Calculated properties

With PBEsol with spin–orbit coupling, we obtain for Sr3Ir4Ga4 (I-43m) a plasma frequency of 2.1 eV, a root mean square electron velocity on the Fermi surface of 0.23 ×10⁶ m/s, a density of states at the Fermi level for both spins of 0.66 per eV per atom, a transport EPC parameter of 0.49, a phonon energy ħω where cumulative λ$_{tr}$(ω) reaches λ$_{tr}$/2 of 13 meV and a phonon energy at 50% accumulation of the 77 K electrical resistivity of 11 meV.
With PBEsol with spin–orbit coupling, we obtain for TaTe3 (Cmcm) a plasma frequency of 2.9 eV, a root mean square electron velocity on the Fermi surface of 0.44 ×10⁶ m/s, a density of states at the Fermi level for both spins of 0.43 per eV per atom, an electron–phonon mass-enhancement parameter λ of 0.39, a transport EPC parameter of 0.38 and a phonon energy ħω where cumulative λ$_{tr}$(ω) reaches λ$_{tr}$/2 of 12 meV.
Calculations on InAu$_{2}$Y$_{2}$ (P4/mbm) with DFT (r2SCAN) yield a plasma frequency of 4.0 eV, a root mean square electron velocity on the Fermi surface of 0.45 ×10⁶ m/s, a density of states at the Fermi level for both spins of 0.70 per eV per atom, an electron–phonon mass-enhancement parameter λ of 0.59, a transport EPC parameter of 0.72 and a phonon energy ħω where cumulative λ$_{tr}$(ω) reaches λ$_{tr}$/2 of 8.3 meV.
Calculations on Zr$_{4}$BN (Imma) with DFT (r2SCAN) yield a ħω_p,a of 2.9 eV, an ω$_{p}$ (E ∥ b) of 2.6 eV and an ω$_{p}$ (E ∥ c) of 2.5 eV.